DFT results

compound & space group & functional & bulk modulus [GPa] \\
\hline
VPt3 & P63/mmc & DFT-PBE & 242 \\